PET-MAD-S 1.6 (machine-learned potential) gives Au₂AgZn(110) surface in P4/mmm, tetragonal (film thickness 6.3 Å) a surface energy γ of 0.99 J m-2.